Computed values

We ran ωB97X-D3(BJ) on gaseous Ru(OMe) (name: methoxoruthenium) and found that its zero-point energy is 1.103 eV, its lowest vibrational frequency in the harmonic approximation is 28 cm-1 and its maximum harmonic vibrational wavenumber is 3070 cm-1.